* Si4Ti5 (P41212, #92), He_{i}: DFT (r2SCAN) E_bind (single He interstitial) -2.69 eV, ΔV on adding one He atom 5.6 Å^3, total magnetic moment of the cell with one extra He atom relative to the pristine cell 0.00 μ_B